* a bilayer of GaSe-type Ga2SSe (Se-Ga-Ga-S from the bottom) on GaSe with its upper layer shifted 5/6 of the cell's long diagonal from AbbA AbbA stacking, sites lettered from the bottom, anions in capitals, strained to a common lattice, AbbA BccB is at 1/3: r²SCAN+rVV10 (remark: not checked against measurements) energy relative to AbbA BccB stacking 39.12 meV per unit cell, interlayer spacing between the facing atomic planes 3.678 Å, electrostatic potential step (vacuum above minus below) -218.8 mV
* a bilayer of GaSe-type GaInSe2 (Se-In-Ga-Se from the bottom) on GaSe-type GaInSe2 (Se-Ga-In-Se from the bottom) midway between AbbA BccB and AbbA CaaC stacking, sites lettered from the bottom, anions in capitals: rev-vdW-DF2 (remark: not checked against measurements; sensitive to the choice of valence shells) energy relative to AbbA BccB stacking 15.86 meV per unit cell, interlayer spacing between the facing atomic planes 3.196 Å
* parallel bilayer of GaSe-type InS midway between AbbA BccB and AbbA CaaC stacking, stacking written from the bottom layer up, anion sites capitalized: rev-vdW-DF2 (remark: not checked against measurements) energy relative to AbbA BccB stacking 19.79 meV per unit cell, interlayer spacing between the facing atomic planes 3.077 Å